DFT results

ZrRuP in Pnma, #62, (010)-oriented surface, 7.7 Å thick layer | PBEsol | surface energy 2.62 J/m2
YIn$_{2}$N$_{3}$ in Immm, #71, (010)-oriented surface, 9.7 Å thick layer | vdW-DF-C09 | surface energy 1.20 J/m2
polar orthorhombic ZrO$_{2}$, (100)-oriented surface, 13.1 Å thick layer | SevenNet-l3i5+D3(BJ) (machine-learned potential) | surface energy 1.54 J/m2; vs measured: ZrO2 (monoclinic, P21/c): mean surface energy 1.9 J/m² (surface enthalpy, derived from calorimetric data)
TiAsTe in Immm, #71, (100)-oriented surface, 5.3 Å thick layer | LDA (remark: doubtful: it includes the strain energy of another functional's geometry) | surface energy 1.14 J/m2